| Crystal | Space group | Case | Theory | Remark | Result | lab value |
|---|---|---|---|---|---|---|
| HfZrCr4 | P-3m1 | - | OFR2 | doubtful: it includes the strain energy of another functional's geometry | energy of formation 0.00 eV/atom | - |
| tetragonal BaTiO3 | P4mm | +1.8% shear strain between [100] and [001] | PBEsol | - | median energy of the optical transitions 6.319 eV; energy relative to the unstrained cell 0.852 meV/atom; shear stress 1.775 GPa | - |
| HfTa2Te6 | C2/m, No. 12 | at p = 3 GPa | r2SCAN+D3(BJ) | - | volume 26.0 Å³/atom | - |
| HfTiSnS6 | R-3, No. 148 | uniaxially strained by +0.75% along [11-20] | HSE06+D3 | - | calculated band gap 1.06 eV | - |
| TiSiC2 | P-4m2, No. 115 | - | PET-MAD-S 1.6 (machine-learned potential) | - | bulk modulus 189 GPa | - |
| ScNi4Cu | F-43m, No. 216 | - | PBEsol+SOC | - | calculated band gap 0.00 eV | - |
| K2TaNbO6 | Cm, No. 8 | uniaxially strained by -1% along [001] | PBEsol | - | volume 12.7 Å³/atom | - |
| ZrRuFeSn | F-43m, No. 216 | - | optPBE-vdW | - | bulk modulus 177 GPa | - |
| La2RhPt3Pb4 | P-4m2, No. 115 | - | r2SCAN | - | volume 24.2 Å³/atom | - |
| chalcopyrite lithium selenoindate | - | - | PET-MAD-S 1.6+D3(BJ) (machine-learned potential) | - | volume 25.7 Å³/atom | - |
| La2Co2Pb | R-3m, No. 166 | constrained to the La2Co2Ge lattice | HSE06 | - | density of states within about 0.2 eV of the Fermi level 0.876 states/eV per atom | - |
| CI3F | Pnma | at 4.5 GPa | PBEsol+D3(BJ) | - | hole mass (harmonic mean over directions) 0.859 m_e | - |
| Mg4PbP2As2 | P4/mmm, No. 123 | - | PET-OMat-S (machine-learned potential) | - | bulk modulus 38 GPa | - |
| Ag2SnP2 | P-3m1, No. 164 | - | PET-MAD-S 1.6 (machine-learned potential) | - | elastic constant C44 50.16 GPa; Poisson's ratio (Hill average) 0.392 | - |
| TiCo6Si5 | Cmmm, No. 65 | - | HSE06 | - | net moment 0.50 μB/atom | - |
| Mg2Cd4Se5S | P1, No. 1 | - | LDA | doubtful: it includes the strain energy of another functional's geometry | energy of formation -0.79 eV/atom | - |
| InAl2GaAs2Bi2 | Cm, No. 8 | constrained to the InAl2GaAs2Sb2 lattice | r2SCAN | - | onset of strong absorption (10 per μm) 1.873 eV; reflectance at 589 nm 40.03 %; refractive index at 589 nm 4.285; extinction coefficient at 589 nm 0.808; refractive index at 193 nm 1.097; extinction coefficient at 193 nm 2.440 | - |
| SiSe2 | Ibam | - | LDA | - | calculated band gap 1.80 eV | SiSe2 (phase not stated): band gap = 2.4 eV |
| C6N4 | P21/c | +1.6% biaxial strain in the (010) plane | GLLB-SC | doubtful | hole mass (harmonic mean over directions) 2.700 m_e | - |
| MgScS2 | R-3m, No. 166 | - | PET-OMAD-S (machine-learned potential) | - | shear modulus (Hill average) 49.82 GPa; Young's modulus (Hill average) 125.6 GPa; elastic constant C11 147.1 GPa; elastic constant C12 52.32 GPa; elastic constant C13 61.14 GPa; elastic constant C33 145.1 GPa | - |
| Ga2Al2NSb3 | P3m1, No. 156 | - | r2SCAN | - | energy of formation -0.01 eV/atom | - |
| Mg2SnCdSe4 | C2/m, No. 12 | +1.5% biaxial strain parallel to (010) | PET-MAD-S 1.6 (machine-learned potential) | - | energy relative to the unstrained cell 3.621 meV/atom; mean in-plane stress, positive in tension 1.675 GPa | - |
| CrCo7 | P-6m2, No. 187 | - | MACE-MPA-0 (machine-learned potential) | - | shear modulus (Hill average) 101.3 GPa; Young's modulus (Hill average) 260.2 GPa; elastic constant C11 347.1 GPa; elastic constant C12 146.2 GPa; elastic constant C13 104.2 GPa; elastic constant C33 404.5 GPa | - |
| Co3Ni | P-6m2, No. 187 | +0.5% biaxial strain parallel to (0001) | PBEsol+DMFT | - | largest lasting moment of a d shell in the paramagnet 0.786 μB; largest instantaneous moment of a d shell 1.617 μB; mass enhancement of the quasiparticles 2.143 | - |